* Mg2Pd3Sb in P-3m1: PET-MAD-S 1.6 (machine-learned potential) lowest Γ-point phonon frequency excluding acoustic modes (imaginary reported as negative) 72.70 cm-1
* AuFePd2 in P4/mmm: PET-OMat-S (machine-learned potential) lowest Γ-point phonon frequency excluding acoustic modes (imaginary reported as negative) 76.73 cm-1
* Au2Cu13 in P-1: DFT (PBEsol) lowest Γ-point phonon frequency excluding acoustic modes (imaginary reported as negative) 80.74 cm-1
* MgZr3 in Pmmn: DFT (LDA) lowest Γ-point phonon frequency excluding acoustic modes (imaginary reported as negative) 63.05 cm-1